Task: estimate the PBE result for rhombohedral PtPdNi2 intermetallic (R3m).
Answer: net moment 0.50 μB per atom

Task: estimate the AM05 result for tetragonal copper gallium niobium oxide (Cu4GaNbO8) (I-4m2).
Answer: calculated band gap 0.00 eV